Simulation summary

| Crystal | Method | Result |
|---|---|---|
| K₂S(111)/AgGaTe₂(110) | r2SCAN+rVV10 | work of separation 0.281 J/m²; shortest distance across 2.63 Å; interface dipole -1.97 eV |
| Pt(100)/YPt₂(100), coincidence cell 2 | r2SCAN+rVV10 | work of separation 4.27 J/m²; shortest distance across 2.76 Å; contact potential 1.42 eV |
| R-3m LaCuO2(01-12) on Fm-3m RbI(100) | r2SCAN+rVV10 | work of separation 0.334 J/m²; shortest distance across 2.85 Å; interface dipole 0.450 eV |
| NiB(010)/Sr₂Nb₅O₉(001) | r2SCAN+rVV10 | work of separation 1.89 J/m²; shortest distance across 2.16 Å; contact potential 2.24 eV |
| MgAs₄(100)/ZnO(10-10) | r2SCAN+rVV10 | work of separation 0.998 J/m²; shortest distance across 1.91 Å; interface dipole 0.0208 eV |
| P63/mmc La(0001) on Pnma TiSi(001) | r2SCAN+rVV10 | work of separation 2.85 J/m²; shortest distance across 3.01 Å; contact potential -0.581 eV |
| Sr₂Nb₅O₉(001)/body-centered cubic W(110) | r2SCAN+rVV10 | work of separation 2.03 J/m²; shortest distance across 2.33 Å; contact potential -2.11 eV |
| SiB₃(010)/RbHoO₂(0001) | r2SCAN+rVV10 | work of separation 0.429 J/m²; shortest distance across 3.59 Å; interface dipole 3.29 eV |